{"compound": "AlCuMg", "space_group": "Fmmm", "method": "r2SCAN", "mean Mg Bader volume [Å3]": 6.6, "mean Cu Bader volume [Å3]": 23.8, "mean Al Bader volume [Å3]": 16.6}
{"compound": "Hf2RhSi2", "space_group": "P4/mbm", "method": "r2SCAN", "V/N [Å³ per atom]": 16.1}